First-principles data

At the rSCAN level, Ag6AsPS6 (R3) (remark: doubtful: it includes the strain energy of another functional's geometry) shows an energy of mixing from Ag3AsS3 and Ag3PS3 in the R3c structure of 0.185 meV/atom.